compound; space group; system; functional; remark; result
C14H18Br2At2N2; P-1; -; r2SCAN+rVV10; doubtful; directionally averaged hole effective mass (harmonic mean) 2.175 m0
SiH8; I-4m2; at 2 GPa; GLLB-SC; -; directionally averaged hole effective mass (harmonic mean) 2.251 m0
PtSeO4; Cmcm; at 7.5 GPa; LDA; doubtful; directionally averaged hole effective mass (harmonic mean) 1.649 m0
C34H20F4O2; P-1; at 4.5 GPa; rVV10; doubtful; directionally averaged hole effective mass (harmonic mean) 1.305 m0
K3BAs2; C2/c; -; WC; -; directionally averaged hole effective mass (harmonic mean) 0.972 m0
InS (indium(II) sulfide); Pnnm; +0.5% uniaxial strain along [001]; r2SCAN; -; "directionally averaged hole effective mass (harmonic mean) 0.552 m0; strain energy 0.120 meV per atom; uniaxial stress (tension positive) 0.307 GPa"
Ba2PdSe; R-3m; -; r2SCAN+rVV10; -; directionally averaged hole effective mass (harmonic mean) 0.427 m0
Hf2SnS2Se4; P3m1; at 2 GPa; OFR2; -; directionally averaged hole effective mass (harmonic mean) 0.286 m0